Simulation summary

GGA-PBEsol run on rutile TiO2 with 7 Sn for Ti in 8 formula units, one quasi-random cell, stress-free, space group Immm (remark: not checked against measurements) finished: wavenumber of the lowest-lying optic mode at the Brillouin-zone centre (24-atom cell, no LO–TO splitting) = 92 cm⁻¹, maximum zone-center optical frequency ω_max for the 24-atom cell excluding LO-TO splitting = 741 cm⁻¹
HSE06 + Boltzmann transport with a constant mean free path run on YCu₄Al₈ (I4/mmm), r2SCAN-relaxed structure (remark: not checked against measurements) finished: relative resistivity change in a transverse magnetic field (orbital effect, averaged over three axes, B times mean free path of 100 T nm) = 3.2 %, relative resistivity change in a transverse magnetic field (orbital effect, averaged over three axes, B times mean free path of 1000 T nm) = 78 %, longitudinal orbital MR ratio [ρ(B) − ρ(0)]/ρ(0) at Bℓ = 100 T nm, three-axis mean = 1.4 %, longitudinal orbital MR ratio [ρ(B) − ρ(0)]/ρ(0) at Bℓ = 1000 T nm, three-axis mean = 21 %
LDA on r2SCAN+rVV10 geometries run on short-circuited capacitor of (001)-oriented monoclinic Hf₀.₅Zr₀.₅O₂ (space group P21/c) with (110)-oriented molybdenum electrodes, 8 cation planes thick, ordered alloy, clamped to the polar phase's lattice, twofold axis a along the polar phase's long axis, bcc Mo strained to fit the film, abrupt single-domain model (remark: not checked against measurements) finished: electric field across the film thickness (magnitude) = 0.2 MV/cm
ωB97M-V//ωB97X-D3(BJ) run on the gas-phase dissociative electron attachment e⁻ + FeI2(CO)3 → FeI(CO)3⁻ + I (remark: not checked against measurements; a ground state's spin is unsure) finished: minimum energy thermochemically required for the reaction at 0 K = -0.98 eV
LAK run on NiZnSb (F-43m) (remark: not checked against measurements) finished: Fermi surface area (both spin channels included) = 30.9 Å⁻², ⟨v_F⟩ = 9.22 ×10⁵ m/s, N(E_F) = 0.359 states/(eV atom)
RPBE run on ThCr2Si2-type ScCo₂Si₂ (remark: not checked against measurements) finished: square of the intraband plasma energy along the a axis = 10.6 eV², cc component of the squared intraband plasma frequency, (ħω_p,cc)² = 22.2 eV²
B2GP-PLYP-D3(BJ)//ωB97X-D3(BJ) run on gas-phase dissociative ionization e⁻ + Si(CH2tBu)Cl3 → SiCl3 + CH2tBu⁺ (rearranged) + 2 e⁻ (remark: not checked against measurements) finished: minimum energy thermochemically required for the reaction at 0 K = 10.26 eV
r²SCAN run on Si vacancy defect near the (001) Si/Si₃N₄ interface, 3.8 Å from interface 1 on the Si side (remark: one site in one model; one charge is only metastable; includes a wider rearrangement of the stack; the same calculation in HSE06 missed its lab check) finished: trap energy E_T − E_V for the +2/+1 transition, referenced to the Si valence band = -0.04 eV